{"formula": "monoclinic ZrO2", "case": "titanium-for-zirconium substitution next to an oxygen monovacancy, charge 0, spin 1, on the O site with 3 Zr at a mean 2.09 Å, about C1 symmetry, nucleus: O with 4 Zr at 2.13 to 2.31 Å, 6.09 Å from the atom with the most spin", "xc": "r2SCAN on HSE06 geometries", "remark": "in a test radical the isotropic part was over 25% off the all-electron value", "a_iso(¹⁷O) [MHz]": -5.57, "uniaxial hyperfine constant b of the oxygen-17 nucleus (A∥ = a + 2b) [MHz]": -0.59}
{"formula": "monoclinic HfO2", "sg": "P21/c", "case": "sulfur-for-oxygen substitution next to a hafnium monovacancy, charge -1, spin 1/2, on the O site with 3 Hf at a mean 2.08 Å, about C1 symmetry, nucleus: O with 3 Hf at 2.06 to 2.11 Å, 3.11 Å from the atom with the most spin", "xc": "DD-PBE0 on HSE06 geometries", "remark": "this charge is never the stable one", "a_iso(¹⁷O) [MHz]": -12.7, "uniaxial hyperfine constant b of the oxygen-17 nucleus (A∥ = a + 2b) [MHz]": -5.10, "¹⁷O quadrupolar coupling constant CQ [MHz]": 0.62, "net spin within the atom's Voronoi cell [electrons]": 0.039}
{"formula": "alpha-Al2O3", "case": "yttrium-for-aluminum substitution next to an oxygen monovacancy, charge -1, spin 1/2, about C1 symmetry, nucleus: O with 4 Al at 1.84 to 2.05 Å, 2.99 Å from the atom with the most spin", "xc": "PBEsol on HSE06 geometries", "a_iso(¹⁷O) [MHz]": -55.0, "uniaxial hyperfine constant b of the oxygen-17 nucleus (A∥ = a + 2b) [MHz]": -4.60, "¹⁷O quadrupolar coupling constant CQ [MHz]": 2.43, "net spin within the atom's Voronoi cell [electrons]": 0.040}
{"formula": "rock-salt MgO", "case": "titanium-for-magnesium substitution next to an oxygen monovacancy, charge -1, spin 3/2, about C4v symmetry, nucleus: O with 6 Mg at 2.06 to 2.15 Å, 3.57 Å from the atom with the most spin, mean of 4 alike", "xc": "HSE06", "a_iso(¹⁷O) [MHz]": -7.50, "uniaxial hyperfine constant b of the oxygen-17 nucleus (A∥ = a + 2b) [MHz]": -1.03, "¹⁷O quadrupolar coupling constant CQ [MHz]": 0.25, "quadrupolar asymmetry parameter ηQ": 0.09, "net spin within the atom's Voronoi cell [electrons]": 0.020, "atomic s spin population ρs (PAW sphere) [electrons]": 0.002}
{"formula": "monoclinic Ga2O3", "case": "lithium-for-gallium substitution next to a silicon-for-gallium substitution, charge +1, spin 1, on the Ga site with 4 O at a mean 1.84 Å and the Ga site with 4 O at a mean 1.84 Å, about C1 symmetry, nucleus: O with 3 Ga at 1.85 to 2.00 Å, 4.93 Å from the atom with the most spin", "xc": "r2SCAN on HSE06 geometries", "remark": "in a test radical the isotropic part was over 25% off the all-electron value", "a_iso(¹⁷O) [MHz]": -19.2, "uniaxial hyperfine constant b of the oxygen-17 nucleus (A∥ = a + 2b) [MHz]": -13.8}
{"formula": "HfZrO4", "sg": "Pc", "case": "aluminum-for-zirconium substitution next to an oxygen monovacancy, polar orthorhombic phase, Hf and Zr in alternate (001) planes, charge 0, spin 1/2, on the O site with 2 Hf and 2 Zr at a mean 2.19 Å, about C1 symmetry, nucleus: O with 2 Hf at 2.04 to 2.17 Å and 1 Zr at 2.11 Å, 3.5 Å from the atom with the most spin", "xc": "PBEsol on HSE06 geometries", "a_iso(¹⁷O) [MHz]": -4.89, "uniaxial hyperfine constant b of the oxygen-17 nucleus (A∥ = a + 2b) [MHz]": -2.01, "¹⁷O quadrupolar coupling constant CQ [MHz]": 1.48, "net spin within the atom's Voronoi cell [electrons]": 0.025}